{"formula": "MgZn2Se2Te", "sg": "P3m1, #156", "case": "neutral Te vacancy (next to 4 Zn), 48-atom cell, from the pure elements", "xc": "PBEsol+D3", "remark": "doubtful: it includes the strain energy of another functional's geometry", "defect formation energy [eV]": 3.8}